Simulation summary

crystal & space group & system & functional & remark & result \\
\hline
layered hexagonal AlN doped with 4.17 cat% Sc, held flat & - & relaxed lattice parameters and positions (zero stress), one Al$_{46}$Sc$_2$N$_{48}$ SQS, no configurational averaging & GGA-PBEsol & not checked against measurements & total energy relative to the wurtzite structure 161.7 meV per formula unit \\
reaction Ti(CH3CH(CH3)O)4(NH2)* → Ti(CH3CH(CH3)O)4(NH)* + H* on N/Ti-terminated TiN(100) & - & - & harmonic transition-state theory on rev-vdW-DF2 & this method missed its lab check on barriers & log10 k$_{fwd}$ (s⁻¹) at 200 °C 0.3; log10 k$_{fwd}$ (s⁻¹) at 300 °C 2.6; log10 k$_{fwd}$ (s⁻¹) at 400 °C 4.2; log10(k$_{rev}$/s⁻¹) at 300 °C, per site at unit coverages 8.8 \\
gaseous TiF4(CO) & - & name: carbonyltetrafluorotitanium & binary-encounter-Bethe (BEB) theory on Hartree-Fock orbitals with an ωB97M-V threshold & not checked against measurements; its ionization threshold is unsure; Hartree-Fock's electronic state may differ from DFT's & electron collisional ionisation rate coefficient in a Maxwellian plasma with kT_e = 2 eV 1.1e-17 m³/s; electron collisional ionisation rate coefficient in a Maxwellian plasma with kT_e = 3 eV 2.3e-16 m³/s; electron collisional ionisation rate coefficient in a Maxwellian plasma with kT_e = 5 eV 3.2e-15 m³/s; electron collisional ionisation rate coefficient in a Maxwellian plasma with kT_e = 10 eV 3.1e-14 m³/s \\
transition state for the gas-phase protolysis reaction TaCl$_5$ + HI → TaCl$_4$I + HCl & - & reaction path with spin multiplicity 1 & ωB97X-D3(BJ) & - & unsigned imaginary frequency ν$_i$ 595 cm^-1; total Hirshfeld charge of the reactant 1 fragment -0.06 e \\
chlorinated ($\bar{1}$11)-oriented slab of monoclinic HfO$_2$ with 9.2 × 10¹⁴ chlorine atoms per cm² & - & ligand transfer Cl* + HCOOH → HCOO* + HCl, which hands HCOO to a top Hf atom (originally bonded to 4 O and 3 Cl), 1.31 nm² surface cell & ωB97M-V//r²SCAN+rVV10 & r2SCAN+rVV10 missed its lab check on barriers; a lower path may exist; includes the strain of a crowded layer & intrinsic activation energy (relative to the adsorbed reactant) 1.39 eV; transition-state energy vs. reactants at infinite separation 0.89 eV \\
Ru & P6$_3$/mmc & cleavage fracture on a (0001) plane decorated with Li_Ru substitutional defects, 1 Li per 4 primitive in-plane unit cells (planar density 3.95 × 10¹⁴ cm⁻²), electrically neutral cell, fracture plane between layers initially 2.13 Å apart & RPBE on rescaled r²SCAN geometries & not checked against measurements & relaxed work of separation W$_{sep}$ (both surfaces combined) 4.14 J/m2 \\
HfN & Fm$\bar{3}$m & Hf lattice sites left vacant at random, 2.9 defects per 100 lattice sites, i.e. 6% of the Hf sublattice & r²SCAN on PBEsol geometries & - & approx. Hf share of PDOS(E$_F$) 82 %; approx. N share of PDOS(E$_F$) 18 % \\
hydroxylated hexagonal La2O3(0001), with 10.0 OH per nm² & - & surface O atom (bonded to 2 La, and to Hf of the adsorbate; 0.2 Å below the adsorbate-free surface's top heavy atom; one of 2 alike) beside the adsorbed product of the step O-H* + O-Hf(NEtMe)3* → (O)2Hf(NEtMe)2* + HNEtMe (earlier: Hf(NEtMe)4 binds at O-H and loses NEtMe as HNEtMe), coverage 0.83 per nm² & r²SCAN+rVV10 & one of several forms of this termination; the surface is metastable, as it has a lower form; the product may have lower forms & minimum O–La bond length 2.45 Å; length of the longest oxygen–lanthanum bond 2.47 Å; d(O–Hf_ads) 1.96 Å \\
dissociation of adsorbed Al(CH$_3$)Cl$_2$ into adsorbed Al(CH$_3$)Cl and Cl on Co(0001) & - & - & rev-vdW-DF2 & this method missed its lab check; an earlier saddle may be higher; a reactant or product has no intact minimum; further bonds break past the saddle & energy of the activated complex relative to the reactant in the gas phase -1.84 eV \\
Sm-substituted polar orthorhombic HfO$_2$ with Sm on 18.8% of cation sites and 4.69% of the O sites vacant to compensate it & - & zero stress, single Hf$_{26}$Sm$_6$O$_{61}$ SQS, single domain, axis 1 ∥ long axis, axis 3 ∥ P (fluorite reference) & r²SCAN+rVV10 & not checked against measurements; the polar phase is strongly distorted & second-order elastic constant C11 348 GPa; second-order elastic constant C22 385 GPa; second-order elastic constant C33 377 GPa; second-order elastic constant C23 135 GPa; second-order elastic constant C13 119 GPa; second-order elastic constant C12 132 GPa \\
YAl$_2$Si$_2$ & P$\bar{3}$m1 & structure optimized with r2SCAN & r²SCAN + SOC & - & ballistic conductance per unit area across the (0001) plane 0.146 ×10¹⁵ S/m²; ballistic conductance per unit area across the (10$\bar{1}$0) plane 0.522 ×10¹⁵ S/m²; ballistic conductance per unit area across the (11$\bar{2}$0) plane 0.528 ×10¹⁵ S/m²; ballistic conductance per unit area across the (10$\bar{1}$1) plane 0.464 ×10¹⁵ S/m² \\
gaseous MoCpMe(CO)3⁺ & - & doublet, cation of: tricarbonyl(cyclopentadienyl)(methyl)molybdenum & ωB97X-D3(BJ) & - & stockholder (Hirshfeld) charge on Mo 0.46 e; cyclopentadienyl Hirshfeld charge q(Cp) 0.30 e; Hirshfeld charge of the methyl ligand -0.09 e; lowest sum of C and O Hirshfeld charges within one carbonyl ligand 0.08 e; max. signed Hirshfeld charge on one CO ligand 0.12 e; Hirshfeld atomic spin population of molybdenum 0.68 \\